Calculated properties

[r²SCAN+rVV10] H-adatom-decorated Cr_Mo in isolated 1L 2H-MoSe₂ (remark: the same atoms are lower as another defect; not checked against measurements): Eb (isolated defects minus complex) for neutral pair from neutral constituents = 0.83 eV
[rev-vdW-DF2] Te on Se's site beside a vacancy of Se in the same plane in free-standing monolayer 2H-WSe2 (remark: not checked against measurements): Eb (isolated defects minus complex) for neutral pair from neutral constituents = 0.04 eV